DFT results

compound	space group	case	method	result
tetragonal Li3NaSe2	P-4m2	keeping the NaLi3S2 lattice	DFT-r2SCAN	computed direct gap Eg,dir 3.484 eV
orthorhombic Mg4LaCa	Imm2	keeping the CaLaIn4 lattice	DFT-HSE06	electronic DOS in a window of about ±0.2 eV centered on the Fermi energy 0.899 states/eV per atom